Calculated properties

We ran r²SCAN ΔSCF on r²SCAN+rVV10 geometries on a surface Hf atom (bonded to 6 O, and to O of the adsorbate; 3.9 Å below the adsorbate-free surface's top heavy atom) beside intact adsorbed HCOOH on non-crystalline HfO2 carrying 6.7 fluorine atoms per nm² of surface (θ = 0.84 nm⁻²) (remark: its lab check passed, but had no case like this; one small patch, and a learned potential made the glass; the surface is metastable, as it has a lower form; at best metastable, as a reacted form is lower; a bond of the surface opens; less sure for a transition metal in a compound) and found that its Hf 4f7/2 core-level shift with respect to the substrate line is 0.56 eV, its initial-state component of the Hf 4f7/2 binding energy shift with respect to the substrate line is 0.57 eV and its ΔBE_final(Hf 4f7/2) vs. substrate peak is -0.01 eV.